Simulation summary

With LDA, we obtain for the (100) surface plane of Ir₂Rh (space group #139) (5.4 Å thick) a workfunction of 4.87 eV.
Calculations on the (010) surface plane of AgAuS₂ (space group #12) (7.2 Å thick) with MVS yield a workfunction of 4.35 eV.
Calculations on a (101̄0) slab of Mg₆MnGa₂ (thickness ≈ 14 Å, indices referred to the ordered cell, Sn substituted for the outermost Ga) with PBEsol yield a workfunction of 3.95 eV.
Calculations on the (100) surface of Sr2Pt4Si3 (space group I-4m2) (6.2 Å film) with WC yield a workfunction of 3.48 eV.